Calculated properties

Q: What does r2SCAN+rVV10 give for Tl2CuHgBr6 in C2/m?
A: The V/N is 30.6 Å³ per atom.

Task: estimate the r2SCAN+rVV10 result for K4Re2OCl10 in I4/mmm.
Answer: V/N 25.0 Å³ per atom